First-principles data

With vdW-DF3-opt1, we obtain for Sn2GeSi2 (C2/m) a N(E) within ~0.2 eV of E$_{F}$ of 0.051 states/eV per atom. Calculations on V5Ru (Cmmm) with r2SCAN meta-GGA yield a ρ of 7.453 g/cc, an average nearest-neighbor distance of 2.555 Å, a lattice parameter along the a axis of 4.264 Å, a length of lattice vector b of 12.53 Å, a cell parameter along the c axis of 2.967 Å and a mean V–neighbor distance (8 nearest neighbors) of 2.579 Å. With AM05, we obtain for Ta3V2S8 (C2/m) a N(E) within ~0.4 eV of E$_{F}$ of 0.723 states/eV per atom, a near-E$_{F}$ spin polarization of 17.77 % and a maximum spin magnetic moment on a single atom of 1.464 μ_B. Calculations on the (0 1 0) surface plane of Sc$_{5}$As$_{4}$Se (#71) (5.4 Å thick film) with DFT (PBEsol) (remark: doubtful) yield an electron work function of 3.78 eV. Calculations on a 2D sheet of SnPtS$_{2}$Se$_{2}$ (#12) (2L) with rSCAN yield an optical absorption of the free-standing film at λ = 589 nm of 10.29 % and an optical absorption of the free-standing film at λ = 193 nm of 22.91 %. Calculations on $\mathrm{F_{O}}$ (site 2 of 2) in In$_{2}$CrAlO$_{6}$ (#146) (8.33% F-doped) with r2SCAN meta-GGA yield a theoretical energy gap between occupied and unoccupied states of 0.000 eV. Calculations on Cu$_{2}$I$_{3}$ (#9) with DFT (PBEsol) yield a mean atomic volume of 29.0 Å^3/atom. With HSE06 hybrid DFT, we obtain for the (1 1 0) surface plane of Ca$_{3}$CuN$_{2}$O (#123) (12.3 Å thick film) (remark: doubtful: it includes the strain energy of another functional's geometry) a surface formation energy of 0.63 J m-2. With DD-RSH-CAM, we obtain for $\mathrm{Sb_{Si}}$ in magnesium orthosilicate (#36) (on 1 of 6 sublattice sites) (remark: doubtful) a theoretical widest DOS gap near the Fermi level E$_{F}$ of 3.222 eV. Experiment gives undoped Mg2SiO4 (forsterite, Pnma) a band gap of 8.7 eV (300 K, normal-incidence specular reflectance). With r2SCAN+D3(BJ), we obtain for Hf$_{2}$PtS$_{2}$Te$_{3}$Se (#8) a N(E) within ~0.4 eV of E$_{F}$ of 0.296 states/eV per atom. Calculations on Si$_{2}$Se (#63) with DFT-LDA yield a theoretical bandgap of 0.00 eV. Calculations on the (001) surface of RhCo (P2/m) (12.6 Å film) with DFT-LDA yield a magnetic moment of 0.96 Bohr magnetons per atom. With PBEsol+DMFT, we obtain for ZrNbSb (#69) a theoretical bandgap of 0.00 eV. With r2SCAN meta-GGA, we obtain for $\mathrm{Zr_{La}}$ (site 2 of 2) in La$_{6}$RuIr$_{2}$Rh (#146) (on 1 of 18 sublattice sites) a lattice parameter along the a axis of 7.187 Å, a cell parameter along the c axis of 19.45 Å, a mean distance between the dopant and its 4 nearest neighbours of 2.681 Å and a relative change in mean atomic volume of -1.664 %. With vdW-DF2, we obtain for neutral $\mathrm{Li_{i}}$ in HgNO$_{3}$I (#62) (48-atom host supercell, chemical potentials taken from the elemental phases) (remark: doubtful: it includes the strain energy of another functional's geometry) a formation energy E$_{f}$ of -1.84 eV. With DFT (PBEsol), we obtain for neutral $\mathrm{Vac_{Al}}$ (site 2 of 4) in Rh$_{2}$Ni$_{5}$Al$_{7}$ (#10) (28-atom host supercell, chemical potentials taken from the elemental phases) a formation energy E$_{f}$ of 2.77 eV.